Computed values

[DFT-PBEsol] ScTiW4 (F-43m): lowest optical-branch frequency at the BZ center (negative for an imaginary mode) = 123.3 1/cm, electron-phonon coupling strength λ = 0.200, electron mean free path at room temperature = 10.01 nm
[DFT-r2SCAN] Rh5Ni (P4/mmm), 4 GPa: lowest optical-branch frequency at the BZ center (negative for an imaginary mode) = 101.3 1/cm
[DFT-r2SCAN] BaLuO6Br (P312): lowest optical-branch frequency at the BZ center (negative for an imaginary mode) = 37.59 1/cm, average electronic part of the relative permittivity = 3.561, long-wavelength index of refraction (isotropic average) = 1.887
[DFT-PBEsol] TaHfMoRh (P4mm): lowest optical-branch frequency at the BZ center (negative for an imaginary mode) = 77.09 1/cm, ρph(300 K) in the ab plane = 15.18 μΩ·cm, ρc (phonon-limited, 300 K) = 28.68 μΩ·cm, electron-phonon coupling strength λ = 0.218, electron mean free path at room temperature = 14.03 nm
[DFT-r2SCAN] orthorhombic Cu3Ge: lowest optical-branch frequency at the BZ center (negative for an imaginary mode) = 103.3 1/cm
[DFT-r2SCAN] B19 VPt, uniaxially strained by +1.6% along [010]: lowest optical-branch frequency at the BZ center (negative for an imaginary mode) = 67.51 1/cm
[DFT-PBEsol] NiPt2Au9 (C2/m): lowest optical-branch frequency at the BZ center (negative for an imaginary mode) = 41.06 1/cm
[DFT-r2SCAN] Zr2TiCu (P4/mmm): lowest optical-branch frequency at the BZ center (negative for an imaginary mode) = 112.6 1/cm